Q: What does DFT-r2SCAN give for (O2)_i in a-InGaZnO4 (270 K/ps quench) (charge -1, as a superoxide ion, with O bonded to In at 2.41 Å, In at 2.46 Å, and O bonded to In at 2.39 Å) (remark: a learned potential made the glass)?
A: The bond length d(O-O) is 1.321 Å, the harmonic frequency of the defect's highest localized mode with the host clamped is 1172 1/cm and the mean atoms-in-molecules (AIM) charge of that oxygen is -0.38 e.

Q: What does DFT-r2SCAN give for oxygen interstitial (O_i) in amorphous Ga-Zn oxide with Ga:Zn = 1:5 (charge 0, as a peroxide ion, with O bonded to Zn at 1.94 Å, Zn at 2.00 Å, and O bonded to Zn at 1.96 Å, Zn at 1.97 Å) (remark: a learned potential made the glass)?
A: The bond length d(O-O) is 1.497 Å, the harmonic frequency of the defect's highest localized mode with the host clamped is 852 1/cm and the mean atoms-in-molecules (AIM) charge of that oxygen is -0.70 e.